Compound & Symmetry & Functional & Result \\
\hline
trigonal TaMoSi$_{2}$C$_{4}$ & P3m1 & LDA & mean density of states in a window of roughly ±0.4 eV centred on E$_{F}$ 0.385 states/eV per atom \\
EuRu2Si2 & I4/mmm & r2SCAN & V/N 17.4 A^3/atom \\